Calculated properties

Zn2SnO4 (P4122) with Cl on 6.25% of the O sites (3.1×10²¹ cm⁻³), periodic array of neutral dopants, site beside 3 Zn and 1 Sn, at the undoped r2SCAN lattice, no spin-orbit coupling by HSE06 on r²SCAN geometries (remark: not checked against measurements) -> Fermi level relative to the conduction band minimum 1.973 eV
La-doped ZnO (P63mc, 1.39% of Zn sites substituted, 5.9×10²⁰ cm⁻³), neutral dopants on a regular lattice, r2SCAN cell of the dopant-free crystal, SOC off by r²SCAN (remark: not checked against measurements) -> penetration of the Fermi level into the rigid conduction band of the undoped host filled with as many electrons 0.869 eV, density of states at the Fermi energy for a rigid-band model of the pristine host with equal electron density 1.4e+21 per eV per cm³
wurtzite CdS (P63mc) with Ga on 2.78% of the Cd sites (5.5×10²⁰ cm⁻³), periodic array of neutral dopants, at the undoped r2SCAN+rVV10 lattice, no spin-orbit coupling by r²SCAN (remark: not checked against measurements) -> Fermi level relative to the conduction band minimum 0.931 eV
Br:CdSe in the wurtzite (P6₃mc) structure at [Br] = 2.4×10²⁰ cm⁻³, i.e. 1.39% of the Se sites, periodically repeated neutral impurity, at the pure host's r2SCAN+rVV10 lattice constants, SOC not included by TASK on r²SCAN geometries (remark: not checked against measurements) -> Fermi level relative to the conduction band minimum 0.678 eV